Relaxed structures from a DFT study of these cases:
- H2O adsorbed on a full inhibitor layer of 1,3-dimethylimidazol-2-ylidene (bound by IMe → C5H7N2* + ½ H2; 3.4 per nm²) on bare W(110)
- the reaction C5H7N2* + H2O → IMe + OH* at a full inhibitor layer of 1,3-dimethylimidazol-2-ylidene (bound by IMe → C5H7N2* + ½ H2; 3.4 per nm²) on bare W(110)

They can include metastable forms and reference structures, such as a clean host or a free molecule. Learned potentials proposed many of the starting structures, and made any amorphous part.

A slab (C25H37N10OW84), relaxed in r2SCAN+rVV10 with the first 42 atoms held:
157
Lattice="12.9382 0 0 -5.9863 11.47 0 0 0 27.5" pbc="T T F"
W 3.862 0.273 6
W 11.586 0.819 6
W 6.373 1.365 6
W 1.159 1.912 6
W 8.883 2.458 6
W 3.669 3.004 6
W -1.545 3.55 6
W 6.179 4.096 6
W 0.965 4.643 6
W 8.69 5.189 6
W 3.476 5.735 6
W -1.738 6.281 6
W 5.986 6.827 6
W 0.772 7.374 6
W 8.497 7.92 6
W 3.283 8.466 6
W -1.931 9.012 6
W 5.793 9.558 6
W 0.579 10.104 6
W -4.635 10.651 6
W 3.09 11.197 6
W 0 0 8.235
W 7.724 0.546 8.235
W 2.51 1.092 8.235
W 10.235 1.639 8.235
W 5.021 2.185 8.235
W -0.193 2.731 8.235
W 7.531 3.277 8.235
W 2.317 3.823 8.235
W 10.042 4.37 8.235
W 4.828 4.916 8.235
W -0.386 5.462 8.235
W 7.338 6.008 8.235
W 2.124 6.554 8.235
W -3.09 7.101 8.235
W 4.635 7.647 8.235
W -0.579 8.193 8.235
W 7.145 8.739 8.235
W 1.931 9.285 8.235
W -3.283 9.832 8.235
W 4.441 10.378 8.235
W -0.772 10.924 8.235
W 1.159 1.915 10.442
W 8.884 2.466 10.439
W 3.464 5.747 10.441
W -1.731 6.279 10.447
W 5.801 9.568 10.417
W 3.863 0.261 10.482
W 11.599 0.83 10.473
W 6.362 1.358 10.477
W 3.672 3.009 10.479
W -1.551 3.553 10.491
W 6.179 4.102 10.481
W 0.961 4.618 10.483
W 8.683 5.19 10.471
W 5.987 6.834 10.482
W 0.768 7.362 10.493
W 8.503 7.923 10.477
W 3.289 8.478 10.47
W -1.931 9.004 10.487
W 0.586 10.09 10.468
W -4.631 10.655 10.482
W 3.087 11.204 10.474
W 0 0.023 12.607
W 7.689 0.529 12.573
W 2.334 3.852 12.605
W 10.014 4.315 12.576
W 2.149 6.552 12.613
W 4.663 7.645 12.596
W -0.564 8.144 12.617
W 4.447 10.373 12.631
W 2.524 1.144 12.7
W 10.167 1.626 12.736
W 5.064 2.178 12.671
W 7.489 3.274 12.657
W 4.848 4.962 12.724
W 7.399 6.001 12.695
W -3.09 7.089 12.656
W 7.165 8.775 12.694
W 1.984 9.268 12.699
W -3.247 9.841 12.744
W -0.77 10.889 12.677
W -0.216 2.712 12.767
W -0.377 5.441 12.782
C 6.358 2.705 14.617
C 8.777 6.588 14.617
C 3.475 10.078 14.617
H 5.417 2.047 14.661
H 7.858 5.911 14.698
H 2.457 9.554 14.725
C -2.241 10.398 14.655
H -1.098 10.459 14.664
C 9.534 1.121 14.751
C 2.924 1.237 14.825
C 5.474 4.999 14.786
C 7.783 8.844 14.76
H 0.591 0.134 14.93
H 1.892 3.726 14.907
C -0.301 2.717 14.991
C -0.464 5.205 14.951
H -1.292 7.811 14.972
H 5.31 7.769 14.99
H 10.269 3.729 15.109
H 7.034 2.087 15.214
H 9.505 6.027 15.212
H 4.098 9.441 15.248
H 11.781 2.121 15.32
H -2.371 9.52 15.296
N 3.351 11.35 15.334
N 3.346 0.09 15.44
H 0.575 2.229 15.417
H 8.534 3.845 15.419
N 6.058 3.897 15.382
N 8.454 7.793 15.353
H 5.947 10.943 15.405
H 3.532 4.103 15.478
H 3.7 7.124 15.456
H 0.425 7.913 15.451
H 0.603 10.227 15.497
N -0.411 4.021 15.635
C 2.621 3.559 15.714
C 6.996 11.017 15.696
N 9.4 1.982 15.834
C 9.468 3.422 15.787
N 5.335 5.875 15.849
C 4.753 7.183 15.751
C -0.562 7.566 15.766
N 7.603 9.72 15.815
N 2.877 2.147 15.854
N -0.566 6.142 15.958
O 0.46 10.322 16.458
H 0.138 0.078 16.644
H 2.17 3.945 16.63
H 0.675 11.249 16.61
C 6.265 4.085 16.725
H 4.853 7.69 16.711
C 8.678 8.012 16.688
H -0.849 8.068 16.689
C 3.157 11.445 16.692
C 3.595 0.283 16.777
H 9.685 3.798 16.789
C 9.174 1.292 17.007
C 3.293 1.579 17.044
C -0.472 4.214 16.995
C 5.825 5.337 17.019
C -4.787 9.232 16.978
C -0.562 5.55 17.203
H 6.702 3.324 17.349
H -3.756 7.291 17.31
H 2.989 10.575 17.301
H -2.011 10.965 17.403
H -0.452 3.386 17.684
H 5.823 5.886 17.944
H -4.8 9.797 17.894
H 9.078 1.796 17.954
H 3.335 2.146 17.958
H -0.609 6.133 18.107

A slab (C25H37N10OW84), relaxed in r2SCAN+rVV10 with the first 42 atoms held:
157
Lattice="12.9382 0 0 -5.9863 11.47 0 0 0 27.5" pbc="T T F"
W 3.862 0.273 6
W 11.586 0.819 6
W 6.373 1.365 6
W 1.159 1.912 6
W 8.883 2.458 6
W 3.669 3.004 6
W -1.545 3.55 6
W 6.179 4.096 6
W 0.965 4.643 6
W 8.69 5.189 6
W 3.476 5.735 6
W -1.738 6.281 6
W 5.986 6.827 6
W 0.772 7.374 6
W 8.497 7.92 6
W 3.283 8.466 6
W -1.931 9.012 6
W 5.793 9.558 6
W 0.579 10.104 6
W -4.635 10.651 6
W 3.09 11.197 6
W 0 0 8.235
W 7.724 0.546 8.235
W 2.51 1.092 8.235
W 10.235 1.639 8.235
W 5.021 2.185 8.235
W -0.193 2.731 8.235
W 7.531 3.277 8.235
W 2.317 3.823 8.235
W 10.042 4.37 8.235
W 4.828 4.916 8.235
W -0.386 5.462 8.235
W 7.338 6.008 8.235
W 2.124 6.554 8.235
W -3.09 7.101 8.235
W 4.635 7.647 8.235
W -0.579 8.193 8.235
W 7.145 8.739 8.235
W 1.931 9.285 8.235
W -3.283 9.832 8.235
W 4.441 10.378 8.235
W -0.772 10.924 8.235
W 1.159 1.915 10.442
W 8.885 2.466 10.439
W 3.464 5.747 10.441
W -1.731 6.279 10.448
W 5.801 9.568 10.416
W 3.863 0.261 10.482
W 11.599 0.83 10.473
W 6.362 1.357 10.478
W 3.672 3.009 10.48
W -1.551 3.553 10.491
W 6.179 4.102 10.481
W 0.961 4.618 10.483
W 8.683 5.19 10.471
W 5.987 6.834 10.482
W 0.767 7.362 10.493
W 8.503 7.922 10.478
W 3.289 8.478 10.47
W -1.932 9.003 10.486
W 0.585 10.09 10.469
W -4.631 10.655 10.482
W 3.087 11.204 10.475
W 0 0.023 12.607
W 7.688 0.528 12.575
W 2.334 3.852 12.605
W 10.015 4.316 12.577
W 2.149 6.552 12.613
W 4.663 7.645 12.596
W -0.564 8.144 12.617
W 4.447 10.373 12.631
W 2.525 1.144 12.701
W 10.167 1.626 12.734
W 5.064 2.177 12.672
W 7.49 3.274 12.657
W 4.847 4.962 12.724
W 7.399 6.002 12.695
W -3.09 7.089 12.657
W 7.164 8.775 12.694
W 1.983 9.269 12.699
W -3.249 9.841 12.742
W -0.771 10.888 12.676
W -0.215 2.712 12.765
W -0.376 5.442 12.784
C 6.361 2.707 14.617
C 8.774 6.587 14.618
C 3.477 10.081 14.619
H 5.422 2.048 14.664
H 7.858 5.908 14.698
H 2.461 9.557 14.731
C -2.246 10.394 14.654
H -1.105 10.446 14.667
C 9.539 1.124 14.751
C 2.924 1.235 14.827
C 5.476 5.001 14.786
C 7.779 8.843 14.761
H 0.591 0.132 14.929
H 1.897 3.728 14.914
C -0.297 2.718 14.988
C -0.46 5.208 14.955
H -1.289 7.816 14.983
H 5.313 7.772 14.988
H 10.274 3.733 15.105
H 7.041 2.091 15.213
H 9.503 6.028 15.212
H 4.104 9.445 15.247
H 11.786 2.122 15.317
H -2.384 9.514 15.293
N 3.357 11.354 15.336
N 3.345 0.086 15.44
H 0.58 2.229 15.413
H 8.539 3.847 15.417
N 6.062 3.9 15.382
N 8.448 7.791 15.355
H 0.624 10.312 15.443
H 5.945 10.947 15.407
H 3.537 4.099 15.486
H 3.704 7.125 15.455
H 0.426 7.917 15.469
N -0.408 4.021 15.634
C 2.625 3.557 15.721
C 4.757 7.185 15.749
C 6.995 11.017 15.696
N 9.409 1.985 15.833
C 9.475 3.426 15.785
N 5.339 5.878 15.848
C -0.562 7.567 15.778
N 7.599 9.719 15.816
N 2.879 2.144 15.857
N -0.567 6.141 15.965
O 0.471 10.389 16.405
H 0.14 0.079 16.643
H 2.176 3.941 16.638
H 0.632 11.325 16.569
C 6.273 4.09 16.724
H 4.856 7.694 16.71
C 8.669 8.009 16.691
H -0.854 8.064 16.702
C 3.168 11.449 16.694
C 3.594 0.277 16.778
H 9.692 3.804 16.785
C 9.187 1.296 17.009
C 3.295 1.573 17.046
C -0.474 4.207 16.994
C 5.833 5.342 17.017
C -4.794 9.229 16.98
C -0.569 5.542 17.207
H 6.713 3.331 17.348
H -3.768 7.287 17.313
H 2.995 10.58 17.303
H -2.015 10.957 17.403
H -0.457 3.377 17.68
H 5.834 5.894 17.941
H -4.81 9.793 17.897
H 9.092 1.801 17.956
H 3.337 2.139 17.961
H -0.627 6.115 18.117

A slab (C25H35N10W84), relaxed in r2SCAN+rVV10 with the first 42 atoms held:
154
Lattice="12.9382 0 0 -5.9863 11.47 0 0 0 27.5" pbc="T T F"
W 3.862 0.273 6
W 11.586 0.819 6
W 6.373 1.365 6
W 1.159 1.912 6
W 8.883 2.458 6
W 3.669 3.004 6
W -1.545 3.55 6
W 6.179 4.096 6
W 0.965 4.643 6
W 8.69 5.189 6
W 3.476 5.735 6
W -1.738 6.281 6
W 5.986 6.827 6
W 0.772 7.374 6
W 8.497 7.92 6
W 3.283 8.466 6
W -1.931 9.012 6
W 5.793 9.558 6
W 0.579 10.104 6
W -4.635 10.651 6
W 3.09 11.197 6
W 0 0 8.235
W 7.724 0.546 8.235
W 2.51 1.092 8.235
W 10.235 1.639 8.235
W 5.021 2.185 8.235
W -0.193 2.731 8.235
W 7.531 3.277 8.235
W 2.317 3.823 8.235
W 10.042 4.37 8.235
W 4.828 4.916 8.235
W -0.386 5.462 8.235
W 7.338 6.008 8.235
W 2.124 6.554 8.235
W -3.09 7.101 8.235
W 4.635 7.647 8.235
W -0.579 8.193 8.235
W 7.145 8.739 8.235
W 1.931 9.285 8.235
W -3.283 9.832 8.235
W 4.441 10.378 8.235
W -0.772 10.924 8.235
W 1.161 1.915 10.444
W 8.889 2.465 10.442
W 3.462 5.745 10.436
W 5.802 9.569 10.422
W 3.866 0.265 10.483
W 11.602 0.83 10.476
W 6.365 1.36 10.475
W 3.672 3.007 10.48
W -1.55 3.552 10.493
W 6.179 4.106 10.481
W 0.958 4.617 10.483
W 8.68 5.187 10.475
W -1.739 6.278 10.455
W 5.986 6.834 10.483
W 0.764 7.359 10.486
W 8.5 7.917 10.484
W 3.287 8.478 10.465
W -1.936 9.004 10.487
W 0.583 10.095 10.46
W -4.629 10.657 10.484
W 3.09 11.204 10.474
W 0.004 0.025 12.609
W 7.692 0.529 12.57
W 2.337 3.853 12.604
W 10.018 4.316 12.581
W 2.152 6.549 12.605
W -3.08 7.093 12.641
W 4.664 7.645 12.59
W -0.556 8.151 12.609
W 4.438 10.37 12.631
W 2.532 1.14 12.707
W 10.181 1.622 12.742
W 5.067 2.181 12.672
W 7.503 3.28 12.651
W 4.855 4.966 12.716
W 7.163 8.794 12.702
W 1.972 9.261 12.671
W -3.224 9.846 12.738
W -0.763 10.892 12.672
W -0.214 2.717 12.773
W -0.375 5.445 12.789
W 7.395 6.022 12.761
H 5.42 2.117 14.649
C 6.392 2.735 14.601
C 8.535 6.564 14.647
C 3.341 10.054 14.568
C 9.488 1.088 14.739
H -3.257 6.616 14.65
H 2.356 9.478 14.689
C -2.188 10.384 14.67
H -1.045 10.394 14.718
C 2.958 1.222 14.83
C 5.551 5.05 14.751
C 7.575 8.826 14.818
H 1.924 3.72 14.918
H 5.248 7.797 14.945
H 0.584 0.122 14.968
C -0.282 2.743 15
C -0.421 5.236 14.965
H -1.193 7.84 14.974
H 10.289 3.643 15.142
H 7.028 2.094 15.216
H 4.003 9.467 15.211
H 11.795 2.157 15.335
H 8.391 5.683 15.28
H -2.41 9.492 15.267
N 3.13 11.328 15.259
N 3.392 0.08 15.448
H 0.59 2.244 15.422
N 6.13 3.944 15.354
H 3.585 4.079 15.431
N 8.104 7.72 15.427
H 5.88 11.067 15.398
H 8.577 3.832 15.52
H 3.686 7.101 15.493
H 0.495 7.977 15.525
N -0.372 4.05 15.645
C 2.673 3.553 15.705
C 4.75 7.201 15.736
C 6.924 11.054 15.72
N 9.347 1.923 15.84
C 9.502 3.356 15.841
N 5.384 5.918 15.822
C -0.496 7.6 15.796
N 2.913 2.139 15.856
N 7.418 9.711 15.86
N -0.489 6.173 15.978
H 2.257 3.958 16.629
C 2.77 11.413 16.584
H 0.079 0.11 16.669
C 6.28 4.114 16.706
H 4.882 7.726 16.684
H -0.853 8.077 16.711
C 3.65 0.285 16.782
H 9.772 3.688 16.846
C 8.301 7.916 16.771
C 8.898 1.237 16.95
C 3.346 1.58 17.045
C -0.406 4.239 17.006
C 5.825 5.361 16.999
C 7.864 9.172 17.05
H 2.455 10.547 17.141
C -0.474 5.575 17.22
H 6.69 3.343 17.336
H 8.719 7.152 17.406
H -1.973 10.969 17.421
H -0.385 3.409 17.693
H 8.732 1.728 17.894
H 5.792 5.9 17.93
H 3.392 2.153 17.956
H 7.835 9.727 17.972
H -0.509 6.149 18.13

A slab (C20H29N8OW84), relaxed in r2SCAN+rVV10 with the first 42 atoms held:
142
Lattice="12.9382 0 0 -5.9863 11.47 0 0 0 27.5" pbc="T T F"
W 3.862 0.273 6
W 11.586 0.819 6
W 6.373 1.365 6
W 1.159 1.912 6
W 8.883 2.458 6
W 3.669 3.004 6
W -1.545 3.55 6
W 6.179 4.096 6
W 0.965 4.643 6
W 8.69 5.189 6
W 3.476 5.735 6
W -1.738 6.281 6
W 5.986 6.827 6
W 0.772 7.374 6
W 8.497 7.92 6
W 3.283 8.466 6
W -1.931 9.012 6
W 5.793 9.558 6
W 0.579 10.104 6
W -4.635 10.651 6
W 3.09 11.197 6
W 0 0 8.235
W 7.724 0.546 8.235
W 2.51 1.092 8.235
W 10.235 1.639 8.235
W 5.021 2.185 8.235
W -0.193 2.731 8.235
W 7.531 3.277 8.235
W 2.317 3.823 8.235
W 10.042 4.37 8.235
W 4.828 4.916 8.235
W -0.386 5.462 8.235
W 7.338 6.008 8.235
W 2.124 6.554 8.235
W -3.09 7.101 8.235
W 4.635 7.647 8.235
W -0.579 8.193 8.235
W 7.145 8.739 8.235
W 1.931 9.285 8.235
W -3.283 9.832 8.235
W 4.441 10.378 8.235
W -0.772 10.924 8.235
W 8.893 2.465 10.447
W 3.451 5.737 10.448
W 5.799 9.563 10.424
W 3.864 0.282 10.471
W 11.6 0.824 10.472
W 6.358 1.347 10.481
W 1.162 1.921 10.472
W 3.678 3.022 10.472
W -1.55 3.55 10.491
W 6.18 4.101 10.48
W 0.963 4.631 10.477
W 8.683 5.186 10.481
W -1.747 6.286 10.452
W 5.982 6.826 10.482
W 0.761 7.374 10.486
W 8.494 7.901 10.475
W 3.285 8.474 10.468
W -1.925 9.029 10.497
W 0.576 10.102 10.466
W -4.63 10.638 10.472
W 3.095 11.205 10.476
W 7.73 0.525 12.538
W 0.005 0.024 12.611
W 2.55 1.064 12.58
W 5.054 2.168 12.643
W 7.523 3.278 12.645
W 10.059 4.313 12.598
W 2.141 6.55 12.616
W -3.106 7.101 12.64
W 4.656 7.63 12.591
W -0.562 8.208 12.62
W -3.272 9.841 12.626
W 4.442 10.367 12.639
W -0.143 2.727 12.732
W 2.324 3.837 12.666
W 4.826 4.946 12.731
W -0.392 5.5 12.726
W 7.129 8.783 12.702
W 1.976 9.253 12.665
W 10.256 1.632 12.764
W 7.382 6.003 12.755
W -0.761 10.909 12.915
H 5.419 2.066 14.628
C 6.397 2.671 14.566
C 0.969 3.257 14.64
C 3.332 10.072 14.572
H 2.109 3.358 14.681
C 8.465 6.542 14.656
H -3.333 6.61 14.672
H 2.356 9.484 14.698
C 9.585 1.095 14.758
C 5.498 4.959 14.779
C 7.486 8.795 14.834
C -0.069 5.482 14.871
O -0.66 10.946 14.864
H 5.162 7.701 15.008
H 0.561 0.091 15.054
H 7.041 2.026 15.17
H 0.842 2.338 15.223
H 9.345 3.875 15.166
H 0.052 8.265 15.235
H 4.006 9.492 15.213
H 0.156 10.54 15.177
N 6.146 3.874 15.335
H 8.318 5.645 15.27
H -1.651 7.795 15.319
H 5.824 11.067 15.339
N 3.124 11.358 15.255
N 0.475 4.37 15.449
N 8 7.682 15.439
H 10.988 3.387 15.599
H 3.626 6.971 15.573
C 6.836 11.02 15.744
C 4.69 7.088 15.799
C -0.689 7.705 15.829
N 9.515 1.923 15.865
C 9.94 3.302 15.892
N 5.347 5.811 15.856
N -0.27 6.329 15.934
N 7.291 9.662 15.882
C 2.788 11.454 16.59
H 12.858 0.044 16.716
C 6.373 4.047 16.676
C 0.635 4.522 16.803
H 4.829 7.6 16.752
C 8.15 7.855 16.792
H -0.761 8.141 16.826
H 9.789 3.699 16.897
C 9.025 1.258 16.97
C 5.879 5.271 17.003
C 0.163 5.755 17.115
C 7.698 9.102 17.078
H 2.413 10.61 17.143
H 6.841 3.286 17.276
H 1.064 3.751 17.42
H 8.554 7.085 17.427
H 8.907 1.746 17.923
H 5.867 5.801 17.939
H 7.63 9.636 18.01
H 0.092 6.27 18.057

A slab (C20H29N8OW84), relaxed in r2SCAN+rVV10 with the first 42 atoms held:
142
Lattice="12.9382 0 0 -5.9863 11.47 0 0 0 27.5" pbc="T T F"
W 3.862 0.273 6
W 11.586 0.819 6
W 6.373 1.366 6
W 1.159 1.912 6
W 8.883 2.458 6
W 3.669 3.004 6
W -1.545 3.55 6
W 6.18 4.096 6
W 0.966 4.643 6
W 8.69 5.189 6
W 3.476 5.735 6
W -1.738 6.281 6
W 5.986 6.827 6
W 0.772 7.374 6
W 8.497 7.92 6
W 3.283 8.466 6
W -1.931 9.012 6
W 5.793 9.558 6
W 0.579 10.104 6
W -4.635 10.651 6
W 3.09 11.197 6
W 0 0 8.235
W 7.724 0.546 8.235
W 2.51 1.092 8.235
W 10.235 1.639 8.235
W 5.021 2.185 8.235
W -0.193 2.731 8.235
W 7.531 3.277 8.235
W 2.317 3.823 8.235
W 10.042 4.37 8.235
W 4.828 4.916 8.235
W -0.386 5.462 8.235
W 7.338 6.008 8.235
W 2.124 6.554 8.235
W -3.09 7.1 8.235
W 4.635 7.647 8.235
W -0.579 8.193 8.235
W 7.145 8.739 8.235
W 1.931 9.285 8.235
W -3.283 9.832 8.235
W 4.442 10.378 8.235
W -0.772 10.924 8.235
W 8.9 2.467 10.441
W 5.798 9.561 10.416
W 3.86 0.277 10.485
W 11.599 0.824 10.469
W 6.379 1.379 10.461
W 1.167 1.925 10.476
W 3.676 3.012 10.483
W -1.546 3.555 10.488
W 6.179 4.104 10.483
W 0.963 4.629 10.479
W 8.684 5.19 10.482
W 3.451 5.731 10.45
W -1.746 6.288 10.458
W 5.978 6.827 10.485
W 0.762 7.367 10.485
W 8.498 7.909 10.483
W 3.279 8.473 10.468
W -1.94 8.997 10.481
W 0.581 10.099 10.46
W -4.625 10.641 10.486
W 3.096 11.204 10.474
W 12.891 0.025 12.58
W 7.73 0.543 12.558
W 10.061 4.322 12.595
W 2.137 6.553 12.617
W 4.644 7.636 12.589
W -0.58 8.223 12.639
W 4.421 10.365 12.633
W -0.686 10.894 12.597
W 2.586 1.068 12.662
W 5.078 2.146 12.68
W -0.142 2.721 12.725
W 7.524 3.286 12.651
W 2.326 3.817 12.673
W 4.82 4.944 12.733
W -0.39 5.509 12.731
W -3.112 7.119 12.658
W 7.123 8.797 12.699
W 1.961 9.258 12.691
W -3.292 9.83 12.706
W 10.243 1.645 12.754
W 7.378 6.008 12.751
O -3.345 11.195 14.379
H 5.467 2.088 14.641
C 6.439 2.728 14.588
C 0.969 3.234 14.637
C 3.314 10.091 14.578
H 2.111 3.352 14.673
H -3.346 6.616 14.69
C 8.452 6.559 14.658
H 2.33 9.529 14.722
C 9.592 1.117 14.757
C 5.483 4.991 14.782
C 7.434 8.795 14.836
H -2.475 11.322 14.783
C -0.078 5.458 14.879
H 5.116 7.733 15
H 0.496 0.117 15.121
H 7.091 2.102 15.201
H 0.866 2.315 15.225
H 9.34 3.901 15.165
H 3.986 9.506 15.216
N 6.149 3.924 15.349
H 8.288 5.658 15.262
H -1.636 7.741 15.268
H 5.761 11.029 15.256
N 3.136 11.383 15.26
N 0.466 4.339 15.448
N 7.98 7.697 15.438
H 0.039 8.283 15.393
H 3.577 6.984 15.534
H 10.993 3.417 15.569
C 6.74 11.01 15.735
C 4.635 7.113 15.781
N 9.531 1.948 15.861
C 9.951 3.329 15.879
N 5.308 5.846 15.853
C -0.729 7.66 15.874
N 7.223 9.66 15.878
N -0.286 6.289 15.953
C 8.79 0.013 16.594
H 12.663 0.007 16.719
C 6.364 4.109 16.69
H 4.749 7.629 16.736
C 0.615 4.473 16.805
C 8.134 7.879 16.791
H 9.818 3.726 16.887
H -0.927 8.033 16.879
C 9.045 1.288 16.971
C 5.842 5.324 17.007
C 0.139 5.702 17.129
C 7.654 9.117 17.073
H 2.42 10.643 17.147
H 6.849 3.365 17.298
H 1.04 3.695 17.415
H 8.556 7.12 17.427
H 8.933 1.779 17.923
H 5.817 5.862 17.939
H 7.579 9.654 18.002
H 0.061 6.205 18.077
